Simulation summary

cubic gallium(III) arsenide ([110] axis strained uniaxially by -1.2%) was studied in PET-OMAD-S (machine-learned potential), where its wavenumber of the lowest-lying optical phonon at the Brillouin zone centre (negative if imaginary) equals 256.4 1/cm.